Computed values

When a single Pt adatom at a close-packed step of Cu(100) is calculated with transition-state theory on RPBE with r2SCAN+rVV10's prefactor (remark: the same calculation in r2SCAN+rVV10 missed its lab check on barriers; the prefactor is assumed, and may be tenfold off), the k$_{ex}$,down per path (T = 25 °C) is 940 s⁻¹, the k$_{ex}$,down per path (T = 100 °C) is 74000 s⁻¹, the k$_{ex}$,down per path (T = 250 °C) is 1.1e+07 s⁻¹ and the k$_{ex}$,down per path (T = 400 °C) is 1.7e+08 s⁻¹.
We ran transition-state theory on RPBE with PBEsol's prefactor on a single Mo adatom at a close-packed step, with Co in every second site of its edge, of Mo(110) (remark: the same calculation in r2SCAN+rVV10 missed its lab check on barriers; the added element's arrangement is assumed; the prefactor is assumed, and may be tenfold off) and found that its k$_{ex}$,down per path (T = 25 °C) is 9.4e+06 s⁻¹, its k$_{ex}$,down per path (T = 100 °C) is 1.1e+08 s⁻¹, its k$_{ex}$,down per path (T = 250 °C) is 1.9e+09 s⁻¹ and its k$_{ex}$,down per path (T = 400 °C) is 9.1e+09 s⁻¹.
We ran transition-state theory on r2SCAN+rVV10 with PBEsol's prefactor on one adsorbed Ir atom at an A-type step (square microfacet) of Ir(111) with an alternating Ir–Co step edge (remark: this method missed its lab check on barriers; the adatom is metastable, as it's lower once it enters or rearranges the surface; the added element's arrangement is assumed; the prefactor is assumed, and may be tenfold off) and found that its k$_{ex}$,down per path (T = 25 °C) is 2.6e+09 s⁻¹, its k$_{ex}$,down per path (T = 100 °C) is 1e+10 s⁻¹, its k$_{ex}$,down per path (T = 250 °C) is 5.1e+10 s⁻¹ and its k$_{ex}$,down per path (T = 400 °C) is 1.2e+11 s⁻¹.
We ran transition-state theory on PBEsol on an isolated W adatom at the A-type step (square microfacet) of Ru(0001) (remark: the same calculation in r2SCAN+rVV10 missed its lab check on barriers; the adatom is metastable, as it's lower once it enters or rearranges the surface; the prefactor is assumed, and may be tenfold off) and found that its k$_{ex}$,down per path (T = 25 °C) is 520000 s⁻¹, its k$_{ex}$,down per path (T = 100 °C) is 1.1e+07 s⁻¹, its k$_{ex}$,down per path (T = 250 °C) is 3.8e+08 s⁻¹ and its k$_{ex}$,down per path (T = 400 °C) is 2.7e+09 s⁻¹.
When a single Ru adatom at a B step (with a triangular microfacet) of Rh(111) is calculated with transition-state theory on RPBE with PBEsol's prefactor (remark: the same calculation in r2SCAN+rVV10 missed its lab check on barriers; the adatom is metastable, as it's lower once it enters or rearranges the surface; functionals disagree on its spin; the prefactor is assumed, and may be tenfold off; only a scale, as the barrier is under 3 kT), the k$_{ex}$,down per path (T = 25 °C) is 1.4e+11 s⁻¹, the k$_{ex}$,down per path (T = 100 °C) is 2.6e+11 s⁻¹, the k$_{ex}$,down per path (T = 250 °C) is 5e+11 s⁻¹ and the k$_{ex}$,down per path (T = 400 °C) is 7.2e+11 s⁻¹.